First-principles data

| compound | space group | theory | result |
|---|---|---|---|
| Ba$_3$ErNp$_2$O$_9$ | Cm, monoclinic | DFT (r2SCAN) | distance to the next valence band of its spin 0.05 eV |
| Ba$_2$CrHO$_3$ | Immm, orthorhombic | DFT (r2SCAN) | distance to the next valence band of its spin 0.36 eV |
| NaFe(SO4)2 | C2/m | r²SCAN+U | distance to the next valence band of its spin 0.11 eV |
| TlPuSe$_2$ | P6$_3$/mmc, hexagonal | r²SCAN+rVV10 | distance to the next valence band of its spin 0.53 eV |
| LiYCoF6 | P42nm | r²SCAN+U | distance to the next valence band of its spin 0.00 eV; distance to the valence top of the other spin 0.87 eV |
| NaCuInCl6 | C2 | r²SCAN+rVV10 | distance to the next valence band of its spin 0.33 eV |
| Na$_2$TlRuCl$_8$ | P2/m, monoclinic | r²SCAN+rVV10 | distance to the next valence band of its spin 0.34 eV |
| SrCoRuO$_6$ | P312, trigonal | r²SCAN+U | distance to the next valence band of its spin 0.11 eV |